[SevenNet-l3i5 (machine-learned potential)] Mg2Hg2S3Te in Pmmm: arithmetic mean of the Voigt and Reuss shear moduli = 14.87 GPa, Young's modulus E in the Hill approximation = 41.31 GPa, ν (Hill average) = 0.389, longitudinal wave velocity of the polycrystalline aggregate = 3.623 km/s, polycrystalline transverse sound velocity = 1.544 km/s, θD from elastic constants = 184.3 K
[HSEsol+SOC] NbW4PtAl2 in Pm: DOS near EF (about ±0.2 eV) = 0.419 states/eV per atom
[DFT (r2SCAN)] As4Te3 in R-3m: DOS near EF (about ±0.2 eV) = 0.085 states/eV per atom
[DFT (r2SCAN)] BaSrPb2Te4 in P2/m: polycrystalline transverse sound velocity = 1.834 km/s, θD from elastic constants = 180.5 K
[SOGGA] stannite CZGS in I-42m, +3% [001]/[100] shear strain: median optical transition energy E_med = 4.266 eV
[BLYP] MgMn3SeSTe2 in Cm: theoretical bandgap = 0.16 eV
[DFT (r2SCAN)] La2AgAuO4 in P-1, uniaxially strained by +2% along [010]: electron band mass = 0.62 m₀
[SCAN+rVV10] PbGa2Se2Te2 in Cccm: harmonic average of the effective mass of holes over crystal directions = 0.476 m₀